HSE06 predicts that P on the As site in Tl2CuAsO4 (P21) (sublattice concentration 1/4) has a substitution energy of -3.91 eV. r2SCAN gives the rubidium nickel indium chloride RbNiInCl6 (P312) a net magnetic moment of 0.22 μB/atom.